We ran PBE+D4 on elemental selenium [C2/m] and found that its relative energy E_rel (reference: P3121 structure) is 98.38 meV/atom.

We ran SevenNet-l3i5+D3(BJ) (machine-learned potential) on titanium(IV) oxide [P6_222] and found that its relative energy E_rel (reference: P3121 structure) is 10.04 meV/atom.